Computed values

Compound & Symmetry & Functional & Mean electron mass [m_e] & experimental value \\
\hline
Rb2BiMoO4(PO4) & Ibca & r2SCAN & 4.00 & - \\
NdBi$_3$O$_4$Br$_4$ & Amm2 & r2SCAN+rVV10 & 0.32 & - \\
MgGa$_2$SnN$_4$ & I$\bar{4}$2m & r2SCAN & 0.17 & - \\
Al2Se2S & Imm2 & r2SCAN+rVV10 & 0.39 & - \\
BaO & P6$_3$/m & r2SCAN+rVV10 & 0.60 & BaO (phase not stated): electron mass 0.86 m_e (500 to 700 K, polaron, Hall mobility) \\
VO(PO$_4$) & P4/n & r2SCAN+rVV10 & 6.20 & - \\
RbBa$_2$AcF$_8$ & I$\bar{4}$m2 & r2SCAN & 0.55 & - \\
Fr$_3$CoBr$_5$ & I4/mcm & r2SCAN+U+rVV10 & 19.00 & - \\
K$_2$CdBr$_4$ & P2$_1$ & r2SCAN+rVV10 & 0.46 & - \\
AlMnBa$_{2}$S$_{5}$ & Cmc2$_{1}$, No. 36 & r2SCAN+rVV10 & 1.90 & - \\
Ca8In2SiN4 & Ibam & r2SCAN & 0.95 & - \\
K2ZrH6 & Ama2 & r2SCAN & 1.80 & - \\